Simulation summary

compound; symmetry; system; functional; remark; result
Si; Fd-3m; interstitial Cr at the perfect screw dislocation, Burgers vector 1/2⟨110⟩, line along ⟨110⟩, core structure: glide set, reconstructed with a double period, one defect per 15.4 Å of line; dielectric-dependent r²SCAN hybrid on r²SCAN geometries; "the same calculation in r2SCAN missed its lab check; the clean core has a lower form, which was corrected for"; defect–dislocation interaction energy at defect charge q = +1, with attraction counted as positive 0.72 eV
GaAs (gallium(III) arsenide); No. 216; Ga-site Cr in the core of the 90° Ga-core Shockley partial, Burgers vector 1/6⟨112⟩, line along ⟨110⟩, glide plane (111), core structure: glide set, with the double-period reconstruction, one defect per 16.0 Å of line; HSE06 on r²SCAN geometries; the same calculation in r2SCAN missed its lab check in Si; defect–dislocation interaction energy at defect charge q = 0, with attraction counted as positive 0.60 eV